Computed values

Q: What does PET-OMat-S (machine-learned potential) give for Zn2Rh3Sr (P6/mmm)?
A: The bulk modulus B is 112 GPa.

Task: estimate the SevenNet-0 (machine-learned potential) result for GaZr4Si (P4/mcc).
Answer: bulk modulus B 109 GPa

Q: What does PET-MAD-S 1.6 (machine-learned potential) give for Zn3NbTi2 (P4/mmm)?
A: The bulk modulus B is 119 GPa.

Q: What does vdW-DF2 give for CaSnS2 (P4/mmm)?
A: The bulk modulus B is 51 GPa.

Q: What does GGA-PBEsol give for Zn2Hg2SeTe3 (P3m1)?
A: The bulk modulus B is 47 GPa.

Task: estimate the PET-OMAD-S (machine-learned potential) result for InSrClBr2 (P2_1/m).
Answer: bulk modulus B 15 GPa

Q: What does GGA-PBEsol give for AlB2-type yttrium diboride (P6/mmm)?
A: The bulk modulus B is 173 GPa.

Q: What does EAM (force field) give for FeCo3Ni3 (P63/m)?
A: The bulk modulus B is 166 GPa.

Task: estimate the SevenNet-l3i5 (machine-learned potential) result for Ru3Pt2Ni (P3m1).
Answer: bulk modulus B 268 GPa

Task: estimate the r²SCAN result for HgGeSe (Pmn2_1) (remark: doubtful: it relaxed to a cell whose proportions differ from the given one's by over 8%).
Answer: bulk modulus B 18 GPa

Q: What does AM05 give for Ba4O3 (P-43m)?
A: The bulk modulus B is 40 GPa.

Task: estimate the LDA result for AgRhCaSrN (Pmmm).
Answer: bulk modulus B 90 GPa